{"compound": "BaOs2Si2", "space_group": "Fddd", "method": "r2SCAN, with independent particles", "193 nm k value of the film": 1.91, "193 nm refractive index (RI) of the film": 2.09, "thickness needed to block 193 nm light to OD 3 [nm]": 55}
{"compound": "TiNbB2", "space_group": "Amm2", "method": "r2SCAN, with independent particles", "193 nm k value of the film": 2.21, "193 nm refractive index (RI) of the film": 1.87, "thickness needed to block 193 nm light to OD 3 [nm]": 48}
{"compound": "Co2AlSi2", "space_group": "P-4c2", "method": "r2SCAN, with independent particles", "193 nm k value of the film": 2.96, "193 nm refractive index (RI) of the film": 1.63, "thickness needed to block 193 nm light to OD 3 [nm]": 36}
{"compound": "In2TeO5", "space_group": "P-1", "method": "r2SCAN+rVV10 with the gap of HSE06, with independent particles", "193 nm k value of the film": 1.02, "193 nm refractive index (RI) of the film": 2.28}
{"compound": "CuTiO3", "space_group": "Cc", "method": "r2SCAN+U with the gap of HSE06, with independent particles", "193 nm k value of the film": 1.17, "193 nm refractive index (RI) of the film": 2.26}
{"compound": "Ir3Ge", "space_group": "I4/mcm", "method": "r2SCAN, with independent particles", "193 nm k value of the film": 2.07, "193 nm refractive index (RI) of the film": 1.69, "thickness needed to block 193 nm light to OD 3 [nm]": 52}
{"compound": "InGaN2", "space_group": "Pna21", "method": "r2SCAN with the gap of HSE06, with independent particles", "193 nm k value of the film": 1.15, "193 nm refractive index (RI) of the film": 2.51}
{"compound": "CuZnSeBr", "space_group": "R3m", "method": "r2SCAN with the gap of HSE06, with independent particles", "193 nm k value of the film": 0.98, "193 nm refractive index (RI) of the film": 2.64}
{"compound": "Y3Ir5Cu", "space_group": "P-3m1", "method": "r2SCAN, with independent particles", "193 nm k value of the film": 1.99, "193 nm refractive index (RI) of the film": 1.65, "thickness needed to block 193 nm light to OD 3 [nm]": 54}
{"compound": "Sc2WO6", "space_group": "P42/mnm", "method": "r2SCAN+U with the gap of HSE06, with independent particles", "193 nm k value of the film": 1.17, "193 nm refractive index (RI) of the film": 1.87}
{"compound": "MnTi2O5", "space_group": "P-1", "method": "r2SCAN+U with the gap of HSE06, with independent particles", "193 nm k value of the film": 1.24, "193 nm refractive index (RI) of the film": 2.19}
{"compound": "GdTiNbO6", "space_group": "Pna21", "method": "r2SCAN with the gap of HSE06, with independent particles", "193 nm k value of the film": 1.57, "193 nm refractive index (RI) of the film": 2.46}